Calculated properties

## rhombohedral Ca3SiO5 [R3m]
HSE06 results
phonon thermal conductivity along a at 300 K from the BTE with HSE06 force constants: 2.77 W/(m·K)
κph,b (300 K, HSE06 BTE): 2.77 W/(m·K)
phonon thermal conductivity along c at 300 K from Boltzmann transport calculations with the HSE06 hybrid functional: 2.49 W/(m·K)
κ-weighted median phonon MFP (HSE06, BTE, 300 K): 13.0 nm
isotopically pure mean κL at 300 K (HSE06, BTE): 2.68 W/(m·K)
HSE06-BTE ratio of four-phonon to total scattering for heat-conducting modes at T = 300 K: 11.0 %

## BaPdGe2 [Cmcm]
r²SCAN results
mean imaginary relative permittivity ε″ due to interband transitions in the 800–2500 nm range: 23.5
average C_abs/V of a small sphere in water (λ = 700–1350 nm): 8.6 μm² per μm³
average C_abs/V of a small sphere in water (λ = 400–700 nm): 21.9 μm² per μm³

## tetragonal ordered TaGa1.5Al1.5 [P-4m2]
r²SCAN results
ΔEf: -0.3 eV per atom

## SnTe5 [P2/m]
r²SCAN+rVV10 results
¹¹⁹Sn Mössbauer quadrupole splitting ΔEQ: 0.32 mm/s

## monoclinic ordered Mg0.75Cd0.25O(11-1) surface [Cm]
r²SCAN results
specific surface energy: 1.2 J/m^2

## monoclinic Sb2OSe2 [C2/m]
HSE06 results
calculated minimum direct band gap: 1.54 eV

## tetragonal CdBeSi2N4(101) surface [I-4]
r²SCAN results
remark: may be polar
specific surface energy: 2.2 J/m^2

## sulvanite-type Cu3TaS4
strained cells' stresses (r²SCAN) results
longitudinal elastic constant supplied to AMSET: 78 GPa

## tetragonal ScPt2(118) surface [I4_1/amd]
r²SCAN results
specific surface energy: 1.9 J/m^2

## hexagonal YMgZn4 [P6/mmm]
isotropic Eliashberg theory in r²SCAN results
isotropic Eliashberg Tc (r2SCAN): 1.2 K

## monoclinic ordered Mg0.5Cd0.5Te0.75Se0.25 [C2]
Boltzmann equation in r²SCAN+rVV10 results
wave-like tunneling fraction of the lattice thermal conductivity at 300 K from r2SCAN with van der Waals corrections: 1.50 %
κL,max/κL,min at 300 K (r2SCAN, BTE): 1.10
lowest principal lattice thermal conductivity at 300 K from the phonon Boltzmann equation with r2SCAN force constants: 3.78 W/(m·K)
mode-averaged phonon linewidth normalized by frequency at 300 K in r2SCAN with van der Waals corrections: 1.5 %
average κL at 300 K (BTE, r2SCAN): 4.02 W/(m·K)

## YPt4Ag [F-43m], (111) surface
r²SCAN+rVV10 results
specific surface energy: 2.0 J/m^2

## scheelite-type EuMoO4
Boltzmann equation in the hybrid HSE06 results
remark: without scattering by spins
lattice thermal conductivity anisotropy κ_max/κ_min at 300 K (HSE06): 1.18
lowest principal lattice thermal conductivity κ_lat at T = 300 K with the HSE06 hybrid functional: 2.51 W/(m·K)
average κL at 300 K (HSE06, BTE): 2.82 W/(m·K)

## orthorhombic Y2AlGe3 [Pnma]
r²SCAN, from the Fermi surface results
mean plasma frequency: 2.88 eV

## tetragonal Pt5HgP [P4/mmm]
r²SCAN results
mean imaginary relative permittivity ε″ due to interband transitions in the 800–2500 nm range: 46.4
average C_abs/V of a small sphere in water (λ = 700–1350 nm): 4.3 μm² per μm³
average C_abs/V of a small sphere in water (λ = 400–700 nm): 14.8 μm² per μm³

## BaCaTe4 [P4/nbm]
r²SCAN results
modulus of rigidity: 20 GPa
Young's modulus: 51 GPa